Calculated properties

| Compound | System | Functional | Remark | Result |
|---|---|---|---|---|
| diamond (C) | substitutional beryllium impurity, charge -1, spin 1/2, about C3v symmetry, nucleus: C with 4 C at 1.53 to 1.55 Å, 4.02 Å from the atom with the most spin, mean of 3 alike | r²SCAN on HSE06 geometries | in a test radical the isotropic part was over 25% off the all-electron value | isotropic ¹³C hyperfine coupling constant 7.56 MHz; axial component b of the carbon-13 hyperfine tensor (A∥ = a + 2b) 2.94 MHz |
| 4H-SiC | defect pair of a magnesium-for-silicon substitution and a vanadium-for-silicon substitution, 4H polytype, charge +1, spin 1, on the hexagonal site of Si and the quasi-cubic site of Si, about Cs symmetry, nucleus: C with 4 Si at 1.88 to 1.90 Å, 2.9 Å from the atom with the most spin, mean of 2 alike | DD-PBE0 on HSE06 geometries | - | isotropic ¹³C hyperfine coupling constant 4.40 MHz; axial component b of the carbon-13 hyperfine tensor (A∥ = a + 2b) 3.16 MHz; integrated spin magnetization in the atom's Voronoi volume 0.058 electrons |